Simulation summary

Task: estimate the r2SCAN+rVV10 result for the reaction O-H* + RuO4 → O-RuO3(OH)* at a full inhibitor layer of 2,2,6,6-tetramethyl-3,5-heptanedione (enol) (bound by Hthd + OH* → C11H19O2* + H2O; 1.4 per nm²) on amorphous SiO2 with 4.1 OH per nm² (1.45 nm² cell) (remark: one patch of a glass that a learned potential made; the reference layer relaxed to a lower form; the slab has a lower form).
Answer: QTAIM charge of the reacting H atom at the transition state 0.65 e and QTAIM charge of the reacting Ru atom at the transition state 2.41 e